Calculations on CdLa8Ba3Se16 (P-4, tetragonal) with r2SCAN+rVV10 yield a crystal density of 6.17 g/cm^3, a formation energy ΔE_cp relative to the most competing phases of 27 meV atom⁻¹ and a cohesive energy (E_coh) of 5.27 eV atom⁻¹. Calculations on Ti2CsSb2H (P4/mmm, tetragonal) with DFT (PBEsol) yield a crystal density of 5.46 g/cm^3 and a DOS at the Fermi level of 0.47 per eV per atom. With r2SCAN+rVV10, we obtain for KSeCN (P21/c, monoclinic) a crystal density of 2.57 g/cm^3, a formation energy ΔE_cp relative to the most competing phases of 153 meV atom⁻¹ and a cohesive energy (E_coh) of 4.45 eV atom⁻¹. In the lab, it shows a density of 2.347 g/cm³. With DFT (r2SCAN), we obtain for Rb2SrTe2O6 (R-3, rhombohedral) a crystal density of 4.48 g/cm^3, a formation energy ΔE_cp relative to the most competing phases of 21 meV atom⁻¹ and a cohesive energy (E_coh) of 4.08 eV atom⁻¹. Calculations on BaSi2Se5 (Fd-3m) with r2SCAN+rVV10 yield a crystal density of 4.26 g/cm^3, a formation energy ΔE_cp relative to the most competing phases of 2 meV atom⁻¹ and a cohesive energy (E_coh) of 4.20 eV atom⁻¹. Calculations on GaSrLiH6 (P-31c, trigonal) with r2SCAN+rVV10 yield a crystal density of 2.78 g/cm^3, a formation energy ΔE_cp relative to the most competing phases of 120 meV atom⁻¹ and a cohesive energy (E_coh) of 2.55 eV atom⁻¹. Calculations on WHgO4 (C2/c, monoclinic) with r2SCAN+D4 yield a crystal density of 9.19 g/cm^3 and a formation energy ΔE_cp relative to the most competing phases of 6 meV atom⁻¹. As measured, it has a density of 9.212 g/cm³ (monoclinic). Calculations on Ga9Co2Ca (P6/mmm, hexagonal) with DFT (r2SCAN) yield a crystal density of 6.50 g/cm^3, a formation energy ΔE_cp relative to the most competing phases of 14 meV atom⁻¹, a cohesive energy (E_coh) of 3.37 eV atom⁻¹ and a DOS at the Fermi level of 0.15 per eV per atom. Calculations on montroydite (HgO) (Pnma, orthorhombic) with DFT (r2SCAN) yield a crystal density of 10.74 g/cm^3, a formation energy ΔE_cp relative to the most competing phases of -389 meV atom⁻¹ and a cohesive energy (E_coh) of 2.05 eV atom⁻¹. When it is measured, the density is 11.14 g/cm³ (montroydite, orthorhombic) and the cohesive energy is 401.32 kJ/mol (298 K). Calculations on LiBeN (P4/nmm) with r2SCAN+rVV10 yield a crystal density of 2.36 g/cm^3 and a cohesive energy (E_coh) of 4.46 eV atom⁻¹. With DFT (r2SCAN), we obtain for Ti3AlO (Pm-3m) a crystal density of 4.47 g/cm^3, a formation energy ΔE_cp relative to the most competing phases of 85 meV atom⁻¹, a cohesive energy (E_coh) of 5.40 eV atom⁻¹ and a DOS at the Fermi level of 0.99 per eV per atom. Calculations on MgCa2PN (Ima2, orthorhombic) with DFT (r2SCAN) yield a crystal density of 2.67 g/cm^3 and a cohesive energy (E_coh) of 3.94 eV atom⁻¹.